Simulation summary

* ScFeGa [Imma]: r2SCAN+SOC magnetic hardness parameter √(K/(μ₀M_s²)) 1.13, theoretical maximum energy product 32 kJ/m³, spin contribution to the magnetization 0.40 T